DFT results

| compound | system | functional | remark | distance between F and the closest Ni atom [Å] |
|---|---|---|---|---|
| F in-diffusion saddle point for the mixed Ni–Si termination of NiSi(010) | axes b < a < c, the most weakly bound atom of an adsorbed layer of 10.4 F atoms/nm² (6 per cell), with the others left on the surface, between its most stable site up to 2.15 Å deep and that 2.15 to 4.3 Å deep | rev-vdW-DF2 | a whole plane shifted sideways, so it may depend on the slab's size; the saddle leads to a state with a displaced host atom | 2.13 |